Calculated properties

With r2SCAN+SOC, we obtain for GeSnS2 [C2/m, #12] (remark: doubtful: it includes the strain energy of another functional's geometry) a formation energy of -0.27 eV/atom.
Calculations on Mo3NbHf [R3m, #160] with DFT-r2SCAN yield a V/N of 17.0 Å3/atom.
With HSEsol, we obtain for AgNb5 [Cmmm, #65] a V/N of 17.3 Å3/atom.
With DFT-PBEsol, we obtain for BiIn2Ni4Ti4Sb [I-4, #82] a calculated electronic band gap of 0.42 eV.
With DFT-PBEsol, we obtain for Ba3Sc4O9 [R-3] a formation energy of -3.33 eV/atom.
Calculations on Co2ZnSn [Fm-3m] (+2.4% biaxial strain in the (110) plane) with DFT-PBEsol yield a density of electronic states g(E) within roughly 0.2 eV on either side of the Fermi level of 0.676 states/eV per atom, a mean carrier speed at the Fermi energy of 2.993 10⁵ m/s, a spin polarisation in the vicinity of the Fermi level of 28.88 %, a largest on-site spin moment of 0.220 μ_B, an E_strain of 12.38 meV per atom and an average in-plane normal stress (+ tensile, − compressive) of 6.186 GPa.
Calculations on SrTaNO2 [P4mm] (on the lattice of BaTaNO2) with WC yield a calculated lowest direct bandgap of 1.067 eV. Measurements on unstrained SrTaNO2 (I4/mcm) find an optical gap of 2.1 eV (powder, diffuse reflectance onset).
Calculations on wolframite-type NbGaO4 with DFT-HSE06 yield a calculated electronic band gap of 4.67 eV.
Calculations on Fr2ZnCdI6 [P-3m1] with DFT-PBEsol yield a formation energy of -1.10 eV/atom.
Calculations on B2NP [P3m1, #156] (biaxial ε∥ = +3%, (11-20) plane) with DFT-HSE06 yield a calculated lowest direct bandgap of 1.331 eV.
With DFT-PBEsol, we obtain for PtNaPO4 [I4/mcm, #140] a calculated electronic band gap of 2.22 eV.
Calculations on Cd3MgTe2SSe [Pm, #6] with MS1 yield a directional harmonic mean hole mass ⟨1/mh*⟩⁻¹ of 0.325 m_0 and a mixing energy relative to MgCd3S3Se and MgCd3Te3Se in the Pm structure of -0.559 meV per atom.
With DFT-PBEsol, we obtain for Sn3Pb3S4Se2 [P3m1, #156] (+2% [0001] uniaxial strain) a lowest zone-center optical phonon frequency (negative if imaginary) of 30.35 cm-1.
With DFT-r2SCAN, we obtain for Al2GaP2Sb [Imm2, #44] a directional harmonic mean hole mass ⟨1/mh*⟩⁻¹ of 0.260 m_0, an arithmetic mean of the Voigt and Reuss shear moduli of 44.98 GPa, an E_VRH of 112.6 GPa, a Poisson's ratio from the Hill-averaged bulk and shear moduli of 0.252 and an empirical-model Hv of 6.792 GPa.
Calculations on Mg2AsP3 [C2] with DFT-PBEsol yield a calculated electronic band gap of 1.02 eV.
With DFT-PBEsol, we obtain for Al5Ru [P4/mmm, #123] (remark: without LO-TO splitting) a highest-frequency Γ mode without LO–TO splitting of 384 cm-1.
With BLYP, we obtain for ScRbGeCl6 [P312, #149] a lowest zone-center optical phonon frequency (negative if imaginary) of 26.57 cm-1, a mean electronic dielectric constant ε∞ of 3.029, a n_avg (long-wavelength limit, mean over directions) of 1.740 and a birefringence n∥ − n⊥ relative to the optic axis of -0.236.
Calculations on V5Co [P4/mmm] with r2SCAN+rVV10 yield a V/N of 12.5 Å3/atom.
With DFT-r2SCAN, we obtain for Zn4CdS5 [R3m, #160] a V/N of 20.6 Å3/atom.
With rVV10, we obtain for Cu2TeBr6 [R-3, #148] (+1.2% [1-100] uniaxial strain) a V/N of 28.7 Å3/atom.
With DFT-PBEsol, we obtain for TaTi2N3 [I4/mmm, #139] a density of electronic states g(E) within roughly 0.2 eV on either side of the Fermi level of 0.419 states/eV per atom, an arithmetic mean of the Voigt and Reuss shear moduli of 185.7 GPa, an E_VRH of 466.1 GPa, an elastic stiffness constant C11 of 554.0 GPa, an elastic stiffness constant C12 of 264.3 GPa and an elastic stiffness constant C13 of 131.6 GPa.
With vdW-DF2, we obtain for AgSbS [C2/m, #12] (at 3 gigapascals) a V/N of 25.8 Å3/atom.
With DFT-PBEsol, we obtain for CaPdRuSiGe [C2221] a bulk modulus of 121 GPa.
Calculations on GaZn2LaMg [I-4m2, #119] with TM yield a calculated electronic band gap of 0.00 eV.